Calculated properties

[RPBE ΔSCF on r2SCAN+rVV10 geometries] bare Ru(0001), Cl atom (bonded to 3 Ru of the surface; one of 2 alike) of reacted InCl3 (split into ClIn (on Ru) and 2 × Cl (on Ru)), coverage 0.99 per nm² (remark: its lab check passed, but had no case like this; other products may be lower): binding energy of the Cl 2p3/2 photoemission line (zero at the Fermi level, calibrated using one measured line) = 198.92 eV
[r2SCAN ΔSCF on r2SCAN+rVV10 geometries] clean TiN(100), Cl atom (bonded to Si) of intact adsorbed Si2Cl6, θ = 0.86 nm⁻² (remark: its lab check passed, but had no case like this; partly dissociated, with a bond stretched by over 18%; a charge-transfer final state, so the main line may lie higher): binding energy of the Cl 2p3/2 photoemission line (zero at the Fermi level, calibrated using one measured line) = 199.53 eV
[PBEsol ΔSCF on r2SCAN+rVV10 geometries] AlN(0001) surface with 3/4 of the topmost Al atoms terminated by NH₂ and the remaining 1/4 by NH₃, Cl atom (in Cl3Si; bonded to Si; one of 3 alike) of reacted SiCl4 (split into Cl3H2NSi (with NH2 from the slab, with no bond to the surface) and Cl (on Al)), θ = 1.00 nm⁻² (remark: its lab check passed, but had no case like this; the slab has an unscreened polarization field; the slab's own field lowers the top's lines by roughly 0.55 eV against the substrate's; other products may be lower): Cl 2p3/2 XPS peak position on a binding-energy scale zeroed at the adsorbate-free surface's vacuum level and calibrated with one measured line = 204.65 eV
[PBEsol ΔSCF on r2SCAN+rVV10 geometries] bare Cu(111) surface, Cl atom (bonded to Hf, and to Cu of the surface) of intact adsorbed HfCp2Cl2, θ = 1.14 nm⁻² (remark: its lab check passed, but had no case like this): binding energy of the Cl 2p3/2 photoemission line (zero at the Fermi level, calibrated using one measured line) = 198.87 eV
[HSE06 ΔSCF on r2SCAN+rVV10 geometries] hydroxylated m-HfO₂(1̄11) with terminal and bridging OH coverages of 2.3 and 2.3 nm⁻², Cl atom (in Cl3Si; bonded to Si) of reacted SiCl4 (split into Cl3Si (on Hf and O) and Cl (on Hf)), θ = 0.76 nm⁻² (remark: its lab check passed, but had no case like this; other products may be lower): Cl 2p3/2 XPS peak position on a binding-energy scale zeroed at the adsorbate-free surface's vacuum level and calibrated with one measured line = 204.02 eV
[PBEsol ΔSCF on r2SCAN+rVV10 geometries] bare W(110), Cl atom (in Cl3W; bonded to W, and to 2 W of the surface) of reacted WCl5 (split into Cl3W (on W) and 2 × Cl (on W)), coverage 0.88 per nm² (remark: its lab check passed, but had no case like this; other products may be lower): binding energy of the Cl 2p3/2 photoemission line (zero at the Fermi level, calibrated using one measured line) = 199.59 eV
[RPBE ΔSCF on r2SCAN+rVV10 geometries] Ir(111) slab with a p(2×2) array of O adatoms in threefold fcc positions (¼ monolayer), Cl atom (bonded to Si, and to Ir of the surface; one of 2 alike) of intact adsorbed SiHCl3, θ = 0.98 nm⁻² (remark: its lab check passed, but had no case like this; partly dissociated, with a bond stretched by over 18%; at best metastable, as a reacted form is lower): binding energy of the Cl 2p3/2 photoemission line (zero at the Fermi level, calibrated using one measured line) = 198.13 eV
[r2SCAN ΔSCF] W(110)/m-HfO₂(010)/W(110) stack with 5.6 extra O atoms per nm², added Cl atom (bonded to 2 W at 2.57 to 2.58 Å and 2 Hf at 2.74 to 2.96 Å; 2.1 Å into the monoclinic HfO2(010) from the electrode's outer plane) at Cl on O's site (2.1 Å into the monoclinic HfO2(010) from the electrode's outer plane) in a stack (remark: atoms' shifts narrowly missed their lab check; one small model of the interface; includes a wider rearrangement of the stack; atoms move off their sites; the oxide's binding energies are probably too high): chlorine 2p3/2 photoelectron binding energy E_b below the Fermi level, calibrated to one experimental reference line = 199.92 eV
[PBEsol ΔSCF on r2SCAN+rVV10 geometries] hydroxylated α-cristobalite SiO₂(101) (single silanols, 4.9 OH/nm²), Cl atom (in Cl2H2MoO2; bonded to Mo) of the adsorbed product of the step O-MoCl3(OH)* + H2O → O-MoCl2(OH)2* + HCl (earlier: MoCl5 binds at O-H and loses Cl as HCl, then H2O replaces the grafted group's Cl with OH, releasing HCl), θ = 0.61 nm⁻² (remark: its lab check passed, but had no case like this; the product may have lower forms): Cl 2p3/2 XPS peak position on a binding-energy scale zeroed at the adsorbate-free surface's vacuum level and calibrated with one measured line = 205.18 eV
[HSE06 ΔSCF on r2SCAN+rVV10 geometries] hydroxylated α-Al₂O₃(0001) surface with 15.3 bridging OH groups per nm², Cl atom (in HCl, which has no bond to the surface; bonded to H; accepting an H bond from O, donating an H bond to O) of reacted PCl3 (split into Cl2P (on O) and HCl (with H from the slab, with no bond to the surface)), θ = 0.73 nm⁻² (remark: its lab check passed, but had no case like this; other products may be lower): Cl 2p3/2 XPS peak position on a binding-energy scale zeroed at the adsorbate-free surface's vacuum level and calibrated with one measured line = 202.93 eV
[PBEsol ΔSCF on r2SCAN+rVV10 geometries] clean Si(100)-p(2×2) with buckled dimers, Cl atom (in Cl3Si; bonded to Si; one of 3 alike) of reacted SiCl4 (split into Cl3Si (on Si) and Cl (on Si)), θ = 0.85 nm⁻² (remark: its lab check passed, but had no case like this; other products may be lower): Cl 2p3/2 XPS peak position on a binding-energy scale zeroed at the adsorbate-free surface's vacuum level and calibrated with one measured line = 204.73 eV
[HSE06 ΔSCF on r2SCAN+rVV10 geometries] bare β-Si3N4(0001), Cl atom (in Cl3Si; bonded to Si; one of 2 alike) of reacted SiCl4 (split into Cl3Si (on N and Si) and Cl (on Si)), coverage 0.67 per nm² (remark: its lab check passed, but had no case like this; the surface is metastable, as it has a lower form; other products may be lower): Cl 2p3/2 XPS peak position on a binding-energy scale zeroed at the adsorbate-free surface's vacuum level and calibrated with one measured line = 205.62 eV